## AgCu₂PS₄ (Pmn2₁, #31)
r2SCAN results
acceptor ionisation energy in the hydrogen-like model: 126.8 meV
effective Bohr radius of a hydrogenic acceptor: 5.9 Å
shallow-donor binding energy in the hydrogenic effective-mass approximation: 39.7 meV
effective donor Bohr radius a_D: 18.9 Å
total (electronic + ionic) dielectric constant ε_0 for screening of a point charge: 9.6

## lithium niobite (LiNbO₂)
r2SCAN results
acceptor ionisation energy in the hydrogen-like model: 62.5 meV
effective Bohr radius of a hydrogenic acceptor: 8.1 Å
total (electronic + ionic) dielectric constant ε_0 for screening of a point charge: 14.2